When C36H34N2NiO6 (P-1) is calculated with r²SCAN+rVV10, the hole eff. mass (4° from a) is 5.3 m0 and the hole mass 18° off the ab-plane normal is 24 m0. When Sr8P5H (I-4) is calculated with r²SCAN+rVV10, the hole effective mass in the ab plane is 1.1 m0 and the m*h,∥c is 1.6 m0.